DFT results

Calculations on H2O adsorbed on a full inhibitor layer of ethanol (bound by EtOH + OH* → C2H5O* + H2O; 3.4 per nm²) on amorphous SiO2 with 4.1 OH per nm² (1.45 nm² cell) with transition-state theory on optB88-vdW//r2SCAN+rVV10 (remark: r2SCAN+rVV10 missed its lab check on layers' densities and losses; one patch of a glass that a learned potential made; the slab has a lower form) yield a molecular desorption activation energy from the local Arrhenius slope at 250 °C of 0.50 eV, a 150 °C rate constant for desorption as the intact molecule, as log10(k/s⁻¹) of 10.5, a 250 °C rate constant for desorption as the intact molecule, as log10(k/s⁻¹) of 11.7, a 350 °C rate constant for desorption as the intact molecule, as log10(k/s⁻¹) of 12.4 and a 450 °C rate constant for desorption as the intact molecule, as log10(k/s⁻¹) of 13.0.